According to r²SCAN, rhombohedral antimony (uniaxially strained by -1% along [1-100]) has a computed band-gap energy of 0.0 eV. Measurements on unstrained Sb (amorphous) find a band gap of 0.1 eV.